Mn(OH)Cl (Pnma); r²SCAN+U+rVV10; cell volume per atom: 14.1 Å³ per atom
TlAgCdTe₂ (I4̄m2); r²SCAN+rVV10; theoretical density: 7.62 g/cc; signed distance to the hull of all other phases (positive above): 40 meV per atom; cohesive energy: 2.67 eV atom⁻¹
LaMn2Ni3 (P6/mmm); DFT-r2SCAN; theoretical density: 7.44 g/cc; signed distance to the hull of all other phases (positive above): 44 meV per atom; cohesive energy: 4.30 eV atom⁻¹; electronic DOS g(E_F): 0.57 per eV per atom
wolframite-type NiMoO4 (P2/c); DFT-r2SCAN; theoretical density: 5.77 g/cc; cohesive energy: 5.44 eV atom⁻¹